First-principles data

When IrF₆ on Al/Ir-terminated IrAl(110) with 3.9 preadsorbed Al atoms/nm² (surface cell area 1.02 nm²) is calculated with rev-vdW-DF2 (remark: an adsorbed state may be short-lived; it may split as it lands), the shortest bond from adsorbate Ir to surface Al is 2.66 Å, the shortest bond from adsorbate F to surface Al is 1.77 Å and the longest Ir-F bond length within the adsorbate is 2.16 Å.
We ran r2SCAN on Ta substituting for Si at the 90° Si-core basal Shockley partial in SiC (P6₃mc, no. 186) (4H polytype, Burgers vector 1/3⟨1-100⟩, line along ⟨11-20⟩, glide plane (0001), core structure: glide set, with the single-period reconstruction, one defect per 12.3 Å of line) (remark: not checked against measurements) and found that its transition level above the bulk valence band (+1/0, at the core) is 1.60 eV, its transition level above the bulk valence band (0/-1, at the core) is 1.82 eV and its transition level above the bulk valence band (+1/0, in the bulk) is 2.18 eV.
We ran PBEsol on a single Cu adatom at a close-packed step of V(110) and found that its energy at the step's foot relative to the terrace is -0.437 eV.
We ran r²SCAN+rVV10 on the reaction C=C + HCl → C(Cl)-CH of one molecule with one C=C bond in amorphous carbon hydrogenated to 36 at.% H (model composition C₉₆H₅₄) (at one 1.34 Å bond picked for a low transition state, with the attacked C bonded to 3 C, and the double bond's other C to 1 H and 2 C at angles of 110° and 126° to the bond, with the molecule beside it, before it reacts) (remark: the glass is a bond-switching model) and found that its distance from the attacked C to the double bond's other C is 1.35 Å, its distance from the attacked C to the molecule's Cl is 3.21 Å, its distance from the molecule's Cl to the transferred H is 1.32 Å and its distance from the double bond's other C to the transferred H is 2.07 Å.
When the etch step I(g) → I (on its neighbour Ge), with the surface's Ge-Ge (the named bond) parted, which frees GeI3 (the first reaction of I• near the Ge-Ge back bond of (*Ge)GeI3) on H-terminated Ge(111) with one H per top-layer Ge atom (1.25 nm² surface cell) is calculated with HSE06-D3(BJ)//r²SCAN+rVV10 (remark: not checked against measurements; without the halogen atom's spin-orbit coupling), the adsorption energy before reaction (negative if bound) is -0.63 eV and the reaction energy (from the separated reactants to the product) is -1.08 eV.
When hexagonal SiC (4H, P6₃mc) containing 3.8×10²⁰ Sb atoms/cm³ in place of 0.781% of the C atoms (r2SCAN cell dimensions of the dopant-free crystal, periodic neutral dopants, h site 4-fold coordinated by Si, local point group 3m, spin-orbit effects excluded) is calculated with TASK on r²SCAN geometries (remark: not checked against measurements; another form is close in energy, and other methods may prefer it; one dopant per cell can't show mixed charge states), the number of free electrons per dopant is 1.
We ran HSE06 on r²SCAN geometries on an O atom (bonded to 1 In, 1 Ga and 1 Zn; 2.89 Å from the defect) at an O vacancy (charge 0; the missing O was bonded to 1 In, 1 Ga and 2 Zn; nearest metals Zn at 1.7 Å, In at 1.7 Å, Zn at 1.8 Å, Ga at 2.4 Å and Ga at 3.6 Å) in amorphous In-Ga-Zn oxide (In:Ga:Zn = 1:4:1) (remark: such values missed their lab check; a learned potential made the glass) and found that its quadrupole coupling C_Q of ¹⁷O is 4.31 MHz.
We ran HISS on Hf on the Al site (Hf_Al) in θ-Al₂O₃ (C2/m, no. 12) (6-coordinate Al site, mean Al–O bond length 1.93 Å, spin-only moments 0 μB (charge +1) and 1 μB (charge 0)) and found that its mass-weighted displacement ΔQ between the charge states (+1/0) is 2.62 amu^½ Å and its largest displacement of an atom between the charge states (+1/0) is 0.18 Å.
We ran rev-vdW-DF2 on an ordered monolayer of the thiol C11H25NS (R-SH → RS* + ½ H2, R = 11-aminoundecyl) on clean Al(111) (packing density 4.84 molecules/nm², 1 per supercell) (remark: not checked against measurements) and found that its work function of the uncoated surface is 4.32 eV.
When Si2Cl6 adsorbed on Si-terminated NbSi2(10-12) precovered with 7.8 Cl per nm² (1.53 nm² cell) is calculated with rev-vdW-DF2 (remark: the surface itself rearranges; the layer rearranges into a lower form than its reference), the Cl-Si bond length within the adsorbate is 2.05 Å and the Si-Si bond length within the adsorbate is 2.35 Å.
We ran RPBE on rescaled r²SCAN geometries on a self-supporting film (orientation (0001), thickness 0.65 nm) of Os (P6₃/mmc, no. 194) (3 atomic planes, ordered array of 7.7 O adatoms per nm² on the upper surface, at 300 K, current flow in the [112̄0] direction) (remark: not checked against measurements) and found that its ballistic conductance per width (Fermi level shifted by -0.2 eV) is 7.62 G₀/nm, its ballistic conductance per width (Fermi level shifted by -0.1 eV) is 7.66 G₀/nm, its ballistic conductance per width (Fermi level shifted by +0.1 eV) is 7.83 G₀/nm and its ballistic conductance per width (Fermi level shifted by +0.2 eV) is 7.17 G₀/nm.
When a surface N atom (bonded to 3 Ga, and to W of the adsorbate; 0.1 Å above the adsorbate-free surface's top heavy atom) beside intact adsorbed WF6 on clean GaN(101̄0) surface (at a coverage of 1.01/nm²) is calculated with r²SCAN on r²SCAN+rVV10 geometries (remark: partly dissociated, with a bond stretched by over 18%), the Bader charge of N (ground state) is -1.50 e and the Bader charge of N (with the core hole, counting its charge) is -1.28 e.